Simulation summary

## InSb3Te6, neutral Te-on-Sb antisite (site 1 of 3) in a sheet, 20-atom cell
PBE+D3 results
remark: doubtful
work function: 4.33 eV